Calculated properties

Calculations on wurtzite AlN doped with 41.7% Sc on the cation sites ((0001) film at 0% biaxial strain, one quasi-random Al28Sc20N48 cell, lowest unconstrained path found for polarization reversal in 48 formula units) with r2SCAN+rVV10 yield a volume per cation site (at the transition state) of 23.62 Å³, a c/a ratio (at the transition state) of 1.507 and a calculated band gap (at the transition state) of 3.13 eV.
Calculations on the reaction [C4H9S]* + Mo(NtBu)2(NMe2)2 → NMe2* + [C4H9S]Mo(NtBu)2(NMe2) (Mo(NtBu)2(NMe2)2 = bis(tert-butylimido)bis(dimethylamido)molybdenum) at a full inhibitor layer of butanethiol (bound by BuSH → C4H9S* + ½ H2; 5.6 per nm²), less one molecule per cell, on clean (100) surface of TiN (1.78 nm² cell, gas at 10 Pa) with transition-state theory on r2SCAN+rVV10 (remark: not checked against measurements; from a constrained structure, not a true saddle; its electronic state is in doubt; the final products' energy is unknown; the reference layer relaxed to a lower form; with estimated vibrations) yield a log10 of the net rate per site in s⁻¹, ignoring competing reactions (150 °C) of -67.1, a log10 of the net rate per site in s⁻¹, ignoring competing reactions (250 °C) of -55.7 and a log10 of the net rate per site in s⁻¹, ignoring competing reactions (350 °C) of -47.9.
Calculations on an isolated pair of neutral Sn and Ta atoms (lowest electronic state found, head-on collision, by centre-of-mass energy) with scalar-relativistic MP2 (remark: not checked against measurements; lacks spin-orbit coupling, which matters here; less sure, as one determinant describes the pair poorly) yield a distance of closest approach (at 10 eV) of 1.756 Å and a distance of closest approach (at 30 eV) of 1.521 Å.
Calculations on a Zn atom (neighbours O at 1.94, 1.99, 2.07 and 2.21 Å; H at 1.78 Å; nearest metal In at 3.05 Å; 1.78 Å from the defect) at interstitial H (charge 0; as H on metal; nearest metals Zn at 1.7 Å, Zn at 1.8 Å, In at 2.4 Å, Zn at 3.2 Å and In at 3.3 Å) in amorphous In-Zn oxide (In:Zn = 1:1) with LAK on r2SCAN geometries (remark: a learned potential made the glass; the structure isn't a minimum in HSE06; the isotropic part lacks core polarization; this form is never the stable one in HSE06) yield an isotropic ⁶⁷Zn hyperfine coupling of -39.9 MHz, a principal ⁶⁷Zn hyperfine value (smallest in size) of -31.6 MHz, a principal ⁶⁷Zn hyperfine value (middle in size) of -34.1 MHz and a principal ⁶⁷Zn hyperfine value (largest in size) of -53.9 MHz.
With r2SCAN ΔSCF, we obtain for an O atom (neighbours Ga at 1.83 Å (which has 4 O), Ga at 1.85 Å (4 O), In at 2.19 Å (6 O)) in amorphous In-Ga-Zn-O (In:Ga:Zn = 2:3:1) (defect-free, quenched sample 1) (remark: not checked against measurements; a learned potential made the glass) a core-level O 1s binding-energy shift (relative to its element's mean in the defect-free film) of 0.41 eV.
With B2GP-PLYP-D3(BJ)//ωB97X-D3(BJ), we obtain for gaseous CuCp(NMe3) (name: (cyclopentadienyl)(trimethylamine)copper) (remark: not checked against measurements; the ion is at best metastable) an anion vertical detachment energy (the anion is in loosely held pieces) of 1.36 eV.
With r2SCAN+rVV10//rev-vdW-DF2, we obtain for the bond scission of adsorbed Co(CH₂CHCH₂) that gives Co(CH₂CHCH)* and H* on cobalt (0001) (remark: this method puts whole depositions too far uphill) a reaction energy (each species adsorbed separately) of -0.25 eV.
Calculations on the etch step (*CH2)2(*O)SiF + HF(g) + HF(g) → (*CH2)(*O)SiF2 + *CH3 + HF(g) (HF breaking the Si-C back bond, with a second HF as the proton's relay; CH2 in place of two of the site's O neighbours) on hydroxylated α-cristobalite SiO₂(101) surface with a single-silanol density of 4.9 OH/nm² (1.63 nm² cell) with transition-state theory on HSE06-D3(BJ)//r2SCAN+rVV10 (remark: r2SCAN+rVV10 missed its lab check on barriers) yield a log10 of the rate constant of crossing the barrier in s⁻¹ (from the adsorbed state, 25 °C) of -31.3, a log10 of the rate constant of crossing the barrier in s⁻¹ (from the adsorbed state, 250 °C) of -12.6 and a log10 of the rate constant of crossing the barrier in s⁻¹ (from the adsorbed state, 600 °C) of -2.7.
With BEEF-vdW on rescaled rev-vdW-DF2 geometries, we obtain for interstitial carbon just below the molybdenum (110) surface (1.8 C atoms/nm², most stable site 2.15 to 4.3 Å deep) (remark: the same calculation in rev-vdW-DF2 missed its lab check on pure metals) an absorption energy (C taken from gaseous CH4 minus 2 H2, negative if exothermic) of 2.38 eV and an energy relative to C on the surface of 1.24 eV.
Calculations on gaseous Si(nPr)Cl⁺ (doublet, cation of: chloro(propyl)silicon) with ωB97X-D3(BJ) yield a Si-C distance (center to ligand) of 1.873 Å, a Si-Cl distance of 1.984 Å and a C-Si-Cl angle of 116 degrees.
With RPBE ΔSCF on r2SCAN+rVV10 geometries, we obtain for an F atom (bonded to C) of intact adsorbed CF on Ir(111) with a quarter monolayer of O adsorbed at fcc hollows in a (2×2) pattern (coverage 0.98 per nm²) (remark: its lab check passed, but had no case like this; at best metastable, as a reacted form is lower; a bond of the surface opens) a core-level F 1s binding energy (from the Fermi level, calibrated to one measured line) of 686.05 eV.
With r2SCAN+rVV10, we obtain for the reaction P-O + H2O → P-OH + H-O of one molecule with one P-O bond in Si₂₈B₆P₄O₇₅ model of BPSG with three B and two P for every 14 Si (at one 1.58 Å bond picked for a low transition state, with the attacked P bonded to 4 O, and the leaving O to 1 P and 1 Si at an angle of 131° to the bond) (remark: the glass is a bond-switching model; the highest of 3 saddles; the H passes by way of another atom; a higher saddle may lie on the way) a calculated gap of the cell at Γ (at the transition state) of 5.25 eV.